Calculated properties

## non-crystalline Sc40O60 (at.%), point defect Y_Sc, site-to-site average
DFT (r2SCAN) results
remark: the same calculation in HSE06 failed its lab check; a learned potential made the glass
(+1/0) CTL above the VBM: 0.22 eV
(0/-1) CTL above the VBM: 4.03 eV

## non-crystalline 56.6ZrO2·14.5La2O3·11.3Ta2O5·17.6HfO2
r2SCAN+rVV10 results
remark: a learned potential made the glass
mass density (ρ): 6.717 g cm⁻³
E: 105.021 GPa
average number of nearest neighbors per cation: 6.541
mean bond length: 2.203 Å
energy of formation from the elements: -3.592 eV per atom

## amorphous In79W13Si8 oxide
r2SCAN+rVV10 results
remark: a learned potential made the glass
κ_min (Cahill-Pohl, 300 K): 0.82 W m⁻¹ K⁻¹
high-temperature limit of the Cahill-Pohl minimum thermal conductivity: 0.90 W m⁻¹ K⁻¹
P-wave velocity VP: 4.50 km s⁻¹
shear wave speed: 2.30 km s⁻¹

## amorphous Zr82La18 oxynitride with 42% N
r2SCAN+rVV10 results
remark: a learned potential made the glass; this method failed its lab check; its conductivities tend to be low
thermal conductivity (Allen-Feldman, 100 K): 0.452 W m⁻¹ K⁻¹
thermal conductivity (Allen-Feldman, 150 K): 0.631 W m⁻¹ K⁻¹
thermal conductivity (Allen-Feldman, 200 K): 0.756 W m⁻¹ K⁻¹
thermal conductivity (Allen-Feldman, 250 K): 0.842 W m⁻¹ K⁻¹
thermal conductivity (Allen-Feldman, 400 K): 0.974 W m⁻¹ K⁻¹
thermal conductivity (Allen-Feldman, 500 K): 1.01 W m⁻¹ K⁻¹